Calculated properties

Q: What does B3LYP-D4/C-PCM with no outer waters give for [CrO(O₂)₂(H₂O)] in aqueous solution (roughly pentagonal pyramidal, singlet, ligand bound by 4 O; ligand, in any protonation state: peroxide)?
A: The distance from the chromium center to the ligand's closest coordinating oxygen is 1.801 angstrom, the longest bond length from Cr to the ligand's O is 1.833 Å, the bond length R(Cr–O_oxo) is 1.537 angstrom and the Cr–Ow bond distance is 2.025 angstrom.

Task: estimate the r2SCAN+rVV10 result for a 5-layer stack of WSe2 in AbA CaC AcA BaB AbA stacking (sites lettered from the bottom, anions in capitals) (remark: not checked against measurements).
Answer: mean electrostatic potential at the atomic positions in layer 5 referenced to that in layer 4 (bottom layer counted first) -6.8 mV and interlayer electron transfer from layer 4 up to layer 5 0.11 ×10¹² cm⁻²

Q: What does LDA give for lutetium-doped wurtzite AlN (33.3% of cation sites) ((0001) film at -3% biaxial strain, one quasi-random Al32Lu16N48 cell, uniform polarization reversal through the layered hexagonal structure) (remark: the same calculation in r2SCAN+rVV10 missed its lab check; real films switch at far lower fields)?
A: The forward-switching intrinsic Ec, from the steepest gradient of the energy–polarization path is 49.4 MV/cm and the Ec,int from the path's maximum slope, backward direction is 47.5 MV/cm.

Q: What does HSE06 give for As on Si's site in α-quartz SiO2 [P3221] (charge 0, spin 1/2, about C2 symmetry, nucleus: O with 2 Si at 1.61 to 1.62 Å, 4.17 Å from the atom with the most spin, mean of 2 alike) (remark: this charge is never the stable one)?
A: The ¹⁷O A-tensor eigenvalue of smallest magnitude is -0.80 MHz, the ¹⁷O A-tensor eigenvalue of intermediate magnitude is -0.87 MHz, the oxygen-17 hyperfine interaction tensor eigenvalue farthest from zero is -8.82 MHz and the core spin-polarisation contribution to A_iso(¹⁷O) is 2.06 MHz.